tetrataenite (NiFe), (110) facet, 7.0 Å thick film by DFT (PBEsol) -> surface energy σ 2.81 J m-2
(110)-oriented zinc blende InP surface, 6.3 Å thick film by MACE-MPA-0 (machine-learned potential) -> surface energy σ 0.57 J m-2 [measured: surface energy = 0.86 J/m² ((110) face, fracture surface energy)]
YPtCd (I4mm), (110) surface, 5.2 Å film by PET-OMat-S (machine-learned potential) -> surface energy σ 0.79 J m-2
(001)-oriented tetragonal ordered Sn₀.₅Si₀.₅O₂ surface (No. 113), 11.9 Å thick film by MACE-MPA-0 (machine-learned potential) -> surface energy σ 2.25 J m-2